Simulation summary

a Mg2NiAg(110) slab in P4/mmm (d_slab = 19.5 Å) was studied in HSE06, where its workfunction equals 3.95 eV.
Within PBEsol+D3, CsZnCdBO3Cl2 in R3 is found to have a vt (polycrystal) of 1.619 km/s and a Debye temperature from elastic constants of 189.2 K.
Sc5RuAu4 in P4/mmm was studied in SG4, where its density of states within about 0.2 eV of the Fermi energy equals 0.658 states/eV per atom.
Within OFR2, a Ga_Cu center in chalcopyrite copper aluminum ditelluride (site fraction 1/10) (remark: doubtful: it includes the strain energy of another functional's geometry) is found to have a substitution energy E_sub of 1.44 eV.
Within optPBE-vdW, an Ag_Cu center in KNa2Cu3P2 in R-3m (site fraction 1/12) is found to have a calculated maximum bandgap in the neighbourhood of the Fermi energy of 0.680 eV and a calculated E_gap (HOMO-LUMO) of 0.680 eV.
Within PBEsol, AuCuIn in I4/mmm is found to have a density of states within about 0.2 eV of the Fermi energy of 0.315 states/eV per atom.
a MgGa2GeO6(100) slab in C2/c (d_slab = 8.3 Å) was studied in SevenNet-l3i5+D3(BJ) (machine-learned potential), where its surface energy per unit area equals 0.44 J/m2.
Within MACE-MPA-0 (machine-learned potential), a neutral H_i center in In6ReO12 in R-3 (38-atom simulation cell, with respect to the elemental phases) is found to have a defect formation energy of 0.03 eV.
Within PBEsol, a Mg_In center (site 3 of 4) in In4SiS4 in Cc (site fraction 1/16) is found to have a substitution energy E_sub of -0.63 eV.
Within HISS, the (10-10) surface of K2UF6 in P-62m (11.3 Å film) is found to have a net magnetization of 0.22 μB per atom.
Within PET-OMAD-S+D3(BJ) (machine-learned potential), KLiAg2I4 in I222 is found to have a mean atomic volume of 30.2 Å³ per atom.
Within r²SCAN, Sn5GeSi6N16 in P1 is found to have a calculated Eg of 2.17 eV.